compound	space group	system	method	remark	result
Hf2NbGa	P4/mmm	-	PBEsol	-	lowest zone-center optical phonon frequency (negative if imaginary) 102.7 cm⁻¹; 300 K lattice-scattering resistivity in the basal plane 30.09 μΩ·cm; ρ_c (phonon-limited, 300 K) 98.39 μΩ·cm; electron-phonon interaction constant lambda 0.806; 300 K electron mean free path 2.586 nm
In2BiS	R-3m	-	HSE06	doubtful: it relaxed to a cell whose proportions differ from the given one's by over 8%	lowest zone-center optical phonon frequency (negative if imaginary) 71.40 cm⁻¹
tetragonal Sc-Au-Zn compound Sc3Au2Zn	P4/mmm, No. 123	-	r2SCAN	-	lowest zone-center optical phonon frequency (negative if imaginary) 53.30 cm⁻¹
tetragonal yttrium scandium indium nitride (YScIn2N4)	I4/mmm, No. 139	at p = 16 GPa	r2SCAN	-	lowest zone-center optical phonon frequency (negative if imaginary) 138.2 cm⁻¹
TiCuIn	P63/mmc	-	MACE-MPA-0 (machine-learned potential)	-	lowest zone-center optical phonon frequency (negative if imaginary) 64.03 cm⁻¹
tetragonal Pd2SrSiAs	I4mm, No. 107	-	PET-OMAD-S (machine-learned potential)	-	lowest zone-center optical phonon frequency (negative if imaginary) 90.66 cm⁻¹
cubic V-Mo-Fe compound V2MoFe	Fm-3m, No. 225	-	r2SCAN	-	lowest zone-center optical phonon frequency (negative if imaginary) 232.5 cm⁻¹
rhombohedral In6NP4As	R3, No. 146	(0001) biaxial strain, ε = +1%	r2SCAN	-	lowest zone-center optical phonon frequency (negative if imaginary) 54.96 cm⁻¹